DFT results

Within r2SCAN meta-GGA, Si_In-O_i in bixbyite indium(III) oxide (charge +1, C1 symmetry) is found to have an average distance between the defect Si atom and 4 neighboring O atoms of 1.729 Å, an O-O bond distance at the defect site of 1.474 Å and a net integrated spin magnetization of 0 Bohr magnetons.
Ag_Zn-Si_Zn in wurtzite zinc(II) oxide (charge +2, C1 symmetry) was studied in r2SCAN meta-GGA, where its average distance between the defect Si atom and 4 neighboring O atoms equals 1.659 Å and its net integrated spin magnetization equals 1 Bohr magnetons.